Simulation summary

r²SCAN gives the Pb_{In} defect in inverse perovskite Sc3InN (1 in 7) a density of states within about 0.4 eV of the Fermi level of 0.480 states/eV per atom.

SCAN+rVV10 predicts that the Sc_{Zn} defect in zinc-blende ZnSe in #216 (1 in 16) (remark: doubtful) has a net spin moment of the cell of 0.925 μB and a largest spin moment on one atom of 0.565 μB.

SCAN+rVV10 gives the S_{Br} defect in CsTlBr2 in #166 (1 in 14) a net spin moment of the cell of 0.995 μB and a largest spin moment on one atom of 0.358 μB.

PET-OMat-S (machine-learned potential) predicts that Zr2Ag3 in #129 has a formation energy of -0.10 eV per atom.

rMS-RPBEl predicts that a nanosheet of RuSe2 in #12 (1 layer) (remark: doubtful: it includes the strain energy of another functional's geometry) has a formation energy of -0.29 eV per atom.

r²SCAN predicts that SiSn in #156 has a lattice constant a of 4.248 Å and a lattice constant c of 13.91 Å.

OFR2 gives the Au_{Hf} defect in Hf2Ge in #140 (1 in 16) (remark: doubtful: it includes the strain energy of another functional's geometry) a substitution energy of 1.99 eV.

r²SCAN gives the neutral O_{i} defect in Ti2CSb in #166 (28-atom cell) a largest shift of a host atom of 0.620 Å.

MACE-MPA-0 (machine-learned potential) predicts that La6As2SbBi2P in #12 has a transverse speed of sound in a polycrystal of 2.257 km/s and an elastic Debye temperature of 233.3 K.

r²SCAN gives the S_{Cl} defect in Cu2OCl2 in #70 (25% S) (remark: doubtful) a lattice constant a of 7.941 Å and a lattice constant b of 9.243 Å.

HISS predicts that P substituting for O (site 1 of 3) in Ruddlesden–Popper Sr3Ti2O7 in I4/mmm (1 in 28) has a calculated widest gap near the Fermi level of 2.037 eV, a calculated gap between filled and empty levels of 2.037 eV, a net spin moment of the cell of 1 μB and a largest spin moment on one atom of 0.477 μB. In the lab, undoped Sr3Ti2O7 (layered perovskite, I4/mmm) shows a band gap of 3.2 eV.

SevenNet-l3i5 (machine-learned potential) predicts that Mg3La3Pd2In in #189 has a volume of 25.6 Å³ per atom.